crystal  space group  system  theory  remark  result
ZnInGaO4  R3m  Mn on Zn's site, ordered model, charge +1, 4 unpaired electrons, no free-carrier scattering, 1e20 defects/cm³, averaged over directions  PBEsol (partly with r2SCAN force constants) + T-matrix and Boltzmann transport  the same calculation in r2SCAN missed its lab check on dopants that give free carriers; the defect's scattering is probably a little low; leaves out scattering by the defect's spin or reorientation; the real, disordered material conducts heat much less well; probably a little high, from the phonon mesh  drop in κ_lat at T = 300 K 10 %; excess thermal resistivity at 300 K 5.1 m K/kW
iridium oxide (IrO2)  P4_2/mnm  Pt(O)  r²SCAN  -  QTAIM atomic charge q(Pt) 0.20 e; atomic magnetic moment of platinum 0 μ_B; trace of the relaxation volume tensor 12.8 Å3; shortest Pt-Ir interatomic distance 2.27 Å; shortest Pt-O interatomic distance 2.35 Å
additional O atom in a-Zr41Si11N48  -  in one cell, at the highest saddle of the easiest endless path, with nearby atoms Zr 2.01, Zr 2.04, Zr 2.14 Å away, without zero-point energy  r²SCAN  not checked against measurements; for H in metallic glasses such barriers are mostly above the measured ones; a learned potential made the glass  energy barrier to permeation per permeating atom measured from gas-phase O2 (S = 1) -2.40 eV
pristine monoclinic HfO2(001)  -  C atom (bonded to 2 H, C and Al, and to Hf of the surface) of intact adsorbed AlEt3, coverage 0.95 per nm²  r2SCAN+rVV10  the surface is metastable, as it has a lower form; at best metastable, as a reacted form is lower  smallest bond length d(C–H) 1.10 Å; d_max(C–H) 1.11 Å; d(C–C) 1.54 Å; r(C-Al) 2.11 Å; carbon–hafnium bond distance to the surface 2.48 Å; height relative to the topmost heavy atom of the surface before adsorption 1.5 Å
a-Si2N2O with coverages of 1.7 nm⁻² for NH2, 3.4 nm⁻² for OH and 3.4 nm⁻² for NH  -  etch step (*N)(*O)2Si(NH2) + H2O(g) → (*N)(*O)Si(NH2)(OH) + *OH (H2O breaking the Si-O back bond), at the Si that starts bonded to O at 1.63, O at 1.64, N at 1.71 and N at 1.72 Å, whose 1.63 Å bond breaks, 1.18 nm² cell  HSE06-D3(BJ)//r2SCAN+rVV10  its edge-sharing tetrahedra may be unusually reactive; one patch of a glass that a learned potential made; one site of one small amorphous model; the surface is metastable, as it has a lower form  computed bandgap of the thin slab with surface states in the adsorbed-product configuration 5.01 eV
gas-phase ligand-exchange reaction SiHCl(CH3)2 + Al(CH3)3 → SiH(CH3)3 + Al(CH3)2Cl  -  -  transition-state theory with Eckart tunneling on ωB97M-V//ωB97X-D3(BJ)  not checked against measurements  log10(k∞/k_coll) at 100 °C -17.1; log10(k∞/k_coll) at 200 °C -14.7; log10(k∞/k_coll) at 300 °C -13.2; log10(k∞/k_coll) at 400 °C -12.0
O dangling bond (backed by one Si) with added H near the interface of SiO2 on 3C-SiC(001)  -  3.6 Å into the amorphous SiO2 from interface 1  r²SCAN  one site in one model; this method missed its lab check  O-H bond length, charge state 0 0.960 Å; harmonic O–H stretching wavenumber in charge state 0 3847 1/cm; O-H stretch wavenumber with anharmonic correction, charge 0 3682 1/cm; harmonic O-D stretching-mode wavenumber in the 0 charge state 2801 1/cm; anharmonic stretch wavenumber of the O-D bond, charge 0 2712 1/cm
an extra Au atom in amorphous Al2O3  -  charge +2, mean over cells' lowest sites  r²SCAN  this method missed its lab check; a learned potential made the glass  distance between Au and the closest atom 2.07 Å